Simulation summary

formula	system	theory	remark	stable charge state q at EF = EV (Si0.5Ge0.5) [e]	favored charge state under n-type-limit conditions, EF = EC of Si0.5Ge0.5 [e]
near-interface Si vacancy, SiO2 on relaxed (001) Si0.5Ge0.5	1.8 Å into the Si0.5Ge0.5 from interface 2, at a site bonded to 1 Ge + 1 O + 2 Si	DFT (r2SCAN)	one site in one model; shallow levels aren't counted	0.00	-2